Within r²SCAN, YTh₂B₆C₃ (space group #191) is found to have a volume per atom of 11.9 Å3/atom.
ordered Mg₀.₂Zn₀.₈O (space group #156) was studied in r²SCAN, where its volume per atom equals 11.8 Å3/atom.
K₅IrO₆ (space group #12) was studied in r²SCAN, where its volume per atom equals 16.6 Å3/atom.
LiIn₃Cl₆ (space group #225) was studied in r2SCAN+rVV10, where its volume per atom equals 24.9 Å3/atom.
Within r²SCAN, Ni₃SnSe₂S₂ (space group #5) is found to have a volume per atom of 19.7 Å3/atom.
MgSnTeO₆ (space group #163) was studied in r²SCAN, where its volume per atom equals 11.7 Å3/atom.
Within r²SCAN, Y₃ScSn₂C (space group #71) is found to have a volume per atom of 24.6 Å3/atom.
C₁₀H₁₄CoN₂O₁₀P₂ (space group #14) was studied in r2SCAN+rVV10, where its volume per atom equals 9.7 Å3/atom.
Within r²SCAN, La₃Ga₂Si₄ (space group #12) is found to have a volume per atom of 22.3 Å3/atom.
Within r²SCAN, LaCoSi₂ (space group #166) is found to have a volume per atom of 17.9 Å3/atom.
SrCoIrP₂ (space group #119) was studied in r²SCAN, where its volume per atom equals 17.6 Å3/atom.
Within r²SCAN, Y₆Ni₂Pt (space group #71) is found to have a volume per atom of 24.0 Å3/atom.